DFT results

At the ωB97M-V//ωB97X-D3(BJ) level, the gas-phase dissociative ionization e⁻ + Se(OEt) → Se⁺ + OEt + 2 e⁻ (remark: not checked against measurements; a structure keeps a stray imaginary mode) shows a minimum energy thermochemically required for the reaction at 0 K of 12.04 eV.

At the PBE0-D3(BJ)//ωB97X-D3(BJ) level, the reaction CClBr3(g) + e⁻ → CBr3(g) + Cl⁻(g) (remark: not checked against measurements) shows a minimum energy thermochemically required for the reaction at 0 K of -0.72 eV.

According to r2SCAN-D4//ωB97X-D3(BJ), the gas-phase dissociative ionization e⁻ + Ru(CO)3(py) → Ru(CO)2(py) + CO⁺ + 2 e⁻ (py: pyridine) (remark: not checked against measurements) has a minimum energy thermochemically required for the reaction at 0 K of 15.79 eV.

According to ωB97M-V//ωB97X-D3(BJ), the gas-phase ion-pair formation e⁻ + SiMe(NCO) → SiMe⁺ + NCO⁻ + e⁻ (remark: not checked against measurements) has a minimum energy thermochemically required for the reaction at 0 K of 8.17 eV.

According to r2SCAN-D4//ωB97X-D3(BJ), the gas-phase dissociative ionization e⁻ + Ir(allyl)(CO) → Ir(allyl) + CO⁺ + 2 e⁻ (remark: not checked against measurements) has a minimum energy thermochemically required for the reaction at 0 K of 16.77 eV.

At the PBE0-D3(BJ)//ωB97X-D3(BJ) level, the gas-phase dissociative ionization e⁻ + Al(iBu)Cl2 → Al(iBu)Cl + Cl⁺ + 2 e⁻ (remark: not checked against measurements) shows a minimum energy thermochemically required for the reaction at 0 K of 17.93 eV.

According to B2GP-PLYP-D3(BJ)//ωB97X-D3(BJ), ion-pair production in the gas phase (e + TiCl3(NH3) → TiCl2(NH3)⁺ + Cl⁻ + e) (remark: not checked against measurements) has a minimum energy thermochemically required for the reaction at 0 K of 7.76 eV.

At the r2SCAN-D4//ωB97X-D3(BJ) level, the gas-phase dissociative ionization e⁻ + GeCl4(py) → GeCl3(py)⁺ + Cl + 2 e⁻ (py: pyridine) (remark: not checked against measurements) shows a minimum energy thermochemically required for the reaction at 0 K of 9.14 eV.